DFT results

crystal, space group, functional, result
orthorhombic AlNiSc, "Cmcm, orthorhombic", r2SCAN, density 4.71 g/cm³; energy above competing phases 24 meV/atom; cohesive energy 4.71 eV/atom; states at Fermi level 0.60 per eV per atom
fluorite-type MnF2, -, PBE, net magnetic moment 0.00 μB per atom
orthorhombic SrTlI3, "Cmcm, orthorhombic", HSEsol, formation energy -1.40 eV per atom
hexagonal IrNiCo4, "P-6, hexagonal", r2SCAN, formation energy -0.01 eV per atom
tetragonal NiLi5Sb2, "P-4m2, tetragonal", r2SCAN, net magnetic moment 0.00 μB per atom
hexagonal CoK2H7, "P63mc, hexagonal", PBEsol, volume 11.6 Å³ per atom
β-Cu4BaS3, -, HSE06, calculated band gap 0.83 eV
orthorhombic Ba2OCl2, "Ibam, orthorhombic", r²SCAN+rVV10, net magnetic moment 0.00 μB per atom